Calculated properties

Co4HfTaGe4 in Cmmm | r²SCAN | mean density of states in a window of roughly ±0.2 eV centred on EF 0.499 states/eV per atom
W6GaAl in Pm-3 | r²SCAN | mean density of states in a window of roughly ±0.2 eV centred on EF 0.377 states/eV per atom